First-principles data

amorphous SiO2 with 4.1 OH per nm², carrying the product of O-H* + Ru(dmpd)2 → O-Ru(dmpd)* + Hdmpd, H2 adsorbed, surface cell area 1.45 nm², p = 10 Pa
functional: transition-state theory on optB88-vdW//r²SCAN+rVV10
remark: not checked against measurements; one patch of a glass that a learned potential made; the precursor's own reaction is doubtful; the slab has a lower form
log10 of the equilibrium fractional coverage by the intact molecule, ignoring reactions (250 °C): -6.5